Computed values

compound; space group; theory; remark; result; lab value
ZrTiO4; C2/m; DFT (PBEsol); -; "lattice parameter a 10.90 angstrom; unit cell dimension b 3.919 angstrom; c 7.712 angstrom; density 4.372 g cm⁻³; average distance from each atom to its closest neighbor 1.949 angstrom; lattice parameter β (conventional cell) 110.6 deg"; ZrTiO4 (orthorhombic, Pbcn): density = 5.15 g/cm³ (theoretical density from unit cell)
NiO2Sr; Cmcm, orthorhombic; DFT (r2SCAN); -; net magnetization 0.00 μB per atom; -
As2Ga2InP; I-4m2, tetragonal; PET-OMat-S (machine-learned potential); -; lowest q = 0 optical phonon frequency ν_opt (minus sign if imaginary) 56.14 cm^-1; -
Mo3TaWY; R3m, rhombohedral; DFT (r2SCAN); doubtful: it includes the strain energy of another functional's geometry; enthalpy of mixing ΔH_mix from the F-43m end members YTaW4 and YTaMo4 3.375 meV/atom; -